When V_Pd–V_Al complex in trigonal Pd2Al3 (P-3m1, No. 164) is calculated with RPBE + transition-state theory with r²SCAN vibrations (remark: the same calculation in r2SCAN missed its lab check on diffusion in compounds; a lower path may exist; an unusually large prefactor, for which the harmonic approximation is untested), the log10 of the defect diffusion coefficient along the c axis in cm²/s at 300 °C is -11.7.

We ran RPBE + transition-state theory with r²SCAN vibrations on the titanium adatom on the silicon/titanium-terminated (001) face of C49-type TiSi2 (ideal cut) (remark: the same calculation in r2SCAN missed its lab check on pure metals' adatoms; its lowest form is Ti on Si's site plus Si adatom; a lower path may exist; uses lower magnetic states in which it wasn't relaxed; this ideal face wouldn't be stable in equilibrium) and found that its base-10 logarithm of the defect diffusion coefficient (cm²/s) across [100] at 300 °C is -23.0, its log10(δD_s / cm³ s⁻¹) at 100 °C across [100], stoichiometric crystal is -61.9, its log10(δD_s / cm³ s⁻¹) at 300 °C across [100], stoichiometric crystal is -42.7 and its log10(δD_s / cm³ s⁻¹) at 400 °C across [100], stoichiometric crystal is -37.4.

We ran PBEsol + transition-state theory with r²SCAN vibrations on a Hf_i center in orthorhombic HfSi (Pnma, No. 62) (remark: the same calculation in r2SCAN missed its lab check on diffusion in compounds; its lowest form is Hf on Si's site plus Si interstitial; a lower path may exist) and found that its log₁₀ of the defect's own diffusivity parallel to a (cm²/s, not multiplied by defect concentration) at 300 °C is -17.5.

When Os-Al divacancy in Os2Al3 (I4/mmm) is calculated with RPBE + transition-state theory with r²SCAN vibrations (remark: the same calculation in r2SCAN missed its lab check on diffusion in compounds; a lower path may exist; uses lower magnetic states in which it wasn't relaxed; an unusually small prefactor, for which the harmonic approximation is untested), the log10 of the defect diffusivity in the basal plane in cm²/s at 300 °C is -16.1.

We ran PBEsol + transition-state theory with r²SCAN vibrations on the Ir vacancy on Ir/Si-terminated MnP-type IrSi(010) (ideal cut) (remark: the same calculation in r2SCAN missed its lab check on pure metals' adatoms; the perfect crystal would probably distort at 0 K; a lower path may exist; this ideal face wouldn't be stable in equilibrium; the crystal distorts easily, so it may depend on the cell) and found that its base-10 logarithm of the defect diffusion coefficient (cm²/s) across [100] at 300 °C is -24.7.

We ran r²SCAN + transition-state theory with r²SCAN vibrations on a Rh_i center in orthorhombic RhSi (Pnma, No. 62) (remark: this method missed its lab check on diffusion in compounds) and found that its lg D of the migrating defect in the [010] direction (b axis), D in cm² s⁻¹, 300 °C is -10.6.

We ran PBEsol + transition-state theory with r²SCAN vibrations on the Al vacancy on Al/Nb-terminated D022 Al3Nb(112) (ideal cut) (remark: the same calculation in r2SCAN missed its lab check on pure metals' adatoms; its lowest form is Nb vacancy plus Nb on Al's site) and found that its log10 D of the defect itself, not weighted by its concentration, in cm²/s at 300 °C along [11-1] is -16.1, its lg(δD) for surface mass transport parallel to [11-1], δD in cm³/s, T = 100 °C, stoichiometric crystal is -50.8, its lg(δD) for surface mass transport parallel to [11-1], δD in cm³/s, T = 300 °C, stoichiometric crystal is -36.1 and its lg(δD) for surface mass transport parallel to [11-1], δD in cm³/s, T = 400 °C, stoichiometric crystal is -32.1.

When a V_Al center in tetragonal CuAl2 (I4/mcm, No. 140) is calculated with RPBE + transition-state theory with r²SCAN vibrations (remark: the same calculation in r2SCAN missed its lab check on diffusion in compounds), the log10 of the defect diffusion coefficient along the c axis in cm²/s at 300 °C is -7.1.

When a single Ru adatom on the hcp Ru (0001) surface (ideal cut) is calculated with PBEsol + transition-state theory with r²SCAN vibrations (remark: the same calculation in r2SCAN missed its lab check), the log10 D_defect (cm²/s) at 300 °C is -7.9, the log10 of the thickness–diffusivity product δD_s for surface diffusion in cm³ s⁻¹ at 100 °C is -39.2, the log10 of the thickness–diffusivity product δD_s for surface diffusion in cm³ s⁻¹ at 300 °C is -29.0 and the log10 of the thickness–diffusivity product δD_s for surface diffusion in cm³ s⁻¹ at 400 °C is -26.2.

We ran r²SCAN + transition-state theory with r²SCAN vibrations on the Sc adatom on Al/Sc-terminated L12 Al3Sc(111) (ideal cut) (remark: this method missed its lab check on pure metals' adatoms) and found that its log10 D_defect (cm²/s) at 300 °C is -5.9, its log10 of the surface-layer thickness–diffusivity product for mass transport (δD, cm^3 s^-1), 100 °C, at exact stoichiometry is -38.3, its log10 of the surface-layer thickness–diffusivity product for mass transport (δD, cm^3 s^-1), 300 °C, at exact stoichiometry is -28.2 and its log10 of the surface-layer thickness–diffusivity product for mass transport (δD, cm^3 s^-1), 400 °C, at exact stoichiometry is -25.3.

We ran PBEsol + transition-state theory with r²SCAN vibrations on the Al vacancy on Al-terminated D513 Cu2Al3(0001) (top atoms shifted to the lowest form found in the cut's own cell) (remark: the same calculation in r2SCAN missed its lab check on pure metals' adatoms; this form of the face wouldn't be stable in equilibrium) and found that its log10 D_defect (cm²/s) at 300 °C is -6.9, its log10 of the surface-layer thickness–diffusivity product for mass transport (δD, cm^3 s^-1), 100 °C, at exact stoichiometry is -32.4, its log10 of the surface-layer thickness–diffusivity product for mass transport (δD, cm^3 s^-1), 300 °C, at exact stoichiometry is -24.1 and its log10 of the surface-layer thickness–diffusivity product for mass transport (δD, cm^3 s^-1), 400 °C, at exact stoichiometry is -21.8.

When the Al vacancy on Al/Lu-terminated L12 Al3Lu(111) (ideal cut) is calculated with RPBE + transition-state theory with r²SCAN vibrations (remark: the same calculation in r2SCAN missed its lab check on pure metals' adatoms; this ideal face wouldn't be stable in equilibrium), the log10 D_defect (cm²/s) at 300 °C is -10.2, the log10 of the surface-layer thickness–diffusivity product for mass transport (δD, cm^3 s^-1), 100 °C, at exact stoichiometry is -32.2, the log10 of the surface-layer thickness–diffusivity product for mass transport (δD, cm^3 s^-1), 300 °C, at exact stoichiometry is -24.0 and the log10 of the surface-layer thickness–diffusivity product for mass transport (δD, cm^3 s^-1), 400 °C, at exact stoichiometry is -21.7.

We ran r²SCAN + transition-state theory with r²SCAN vibrations on a v_V center in hexagonal VSi2 (P6_222, No. 180) (remark: this method missed its lab check on diffusion in compounds; a lower path may exist; uses lower magnetic states in which it wasn't relaxed) and found that its log10 of the defect diffusion coefficient along the c axis in cm²/s at 300 °C is -41.9.

When the Ru adatom on Al/Ru-terminated Os2Al3-type Ru2Al3(112) (ideal cut, lowest-energy termination) is calculated with RPBE + transition-state theory with r²SCAN vibrations (remark: the same calculation in r2SCAN missed its lab check on pure metals' adatoms; uses lower magnetic states in which it wasn't relaxed; this ideal face wouldn't be stable in equilibrium), the log10 D of the defect itself, not weighted by its concentration, in cm²/s at 300 °C along [-110] is -13.1, the lg(δD) for surface mass transport parallel to [-110], δD in cm³/s, T = 100 °C, stoichiometric crystal is -40.0, the lg(δD) for surface mass transport parallel to [-110], δD in cm³/s, T = 300 °C, stoichiometric crystal is -29.7 and the lg(δD) for surface mass transport parallel to [-110], δD in cm³/s, T = 400 °C, stoichiometric crystal is -26.8.

When complex of one Al atom on an Zr site and one Zr vacancy in tetragonal Al3Zr (I4/mmm, No. 139) (D023 structure) is calculated with PBEsol + transition-state theory with r²SCAN vibrations (remark: the same calculation in r2SCAN missed its lab check on diffusion in compounds; a lower path may exist), the log10 of the defect diffusivity in the basal plane in cm²/s at 300 °C is -30.0.

We ran PBEsol + transition-state theory with r²SCAN vibrations on Hf on Si's site paired with one Si vacancy in Hf2Si (I4/mcm) (remark: the same calculation in r2SCAN missed its lab check on diffusion in compounds) and found that its log10 of the defect diffusion coefficient along the c axis in cm²/s at 300 °C is -22.1.